Q: What does DFT-HSE06 give for CaMoO3 (space group I4/mcm)?
A: The calculated band gap is 0.00 eV.

Q: What does r2SCAN0 give for CO2 (space group Pbcn) (under 3 GPa pressure)?
A: The calculated band gap is 9.64 eV.